Simulation summary

C$_4$H$_6$O$_2$ [P2$_1$/c], at p = 6 GPa by evGW0@r2SCAN → calculated smallest direct gap 8.629 eV
C$_{12}$H$_{16}$CdN$_2$O$_8$ [C2/m], at p = 3 GPa by LDA → calculated smallest direct gap 3.143 eV
potassium cadmium arsenide K$_4$CdAs$_2$ [R-3m] by PBEsol → bulk modulus 16 GPa
ordered BaS$_{0.25}$Se$_{0.75}$ [R-3m] by PBEsol → hole mass (harmonic mean over directions) 0.490 m_e, shear modulus (Hill average) 23.47 GPa, Young's modulus (Hill average) 59.29 GPa, elastic constant C11 71.17 GPa, elastic constant C12 23.01 GPa
intermetallic W$_2$Ru$_7$Co [P3m1] by PBEsol → magnetic moment 0.0 μB/atom
Sr$_3$In$_3$Ge$_2$TaO$_{14}$ [P321] by SevenNet-0+D3(BJ) (machine-learned potential) → shear modulus (Hill average) 20.09 GPa, Young's modulus (Hill average) 56.02 GPa, elastic constant C11 111.6 GPa, elastic constant C12 81.19 GPa, elastic constant C13 61.79 GPa, elastic constant C33 165.8 GPa
HgSnSeTe [P63mc], at 1.5 GPa by r2SCAN+rVV10 → change in volume -5.619 %
iron magnesium germanide FeMg$_6$Ge$_2$ [P-62m] by HSE03 (remark: doubtful: the run may have ended in a false, metastable or unconverged electronic or spin state) → density of states within about 0.2 eV of the Fermi level 0.371 states/eV per atom, spin polarisation near the Fermi level -11.95 %, largest spin moment on one atom 2.932 μB
AgBGeS$_4$ [I-4] by HSE06 → formation energy -0.4 eV/atom
intermetallic Hf$_4$Ru$_3$Zn [P4/mmm] by vdW-DF-cx → formation energy -0.6 eV/atom
CCl$_3$F$_3$Ge [C2/m], uniaxially strained by +2% along [100] by GW (G₀W₀@r2SCAN) → calculated smallest direct gap 8.791 eV
Hf$_3$GeO [Cmcm], uniaxially strained by -1.2% along [100] by PBEsol → volume 16 Å³/atom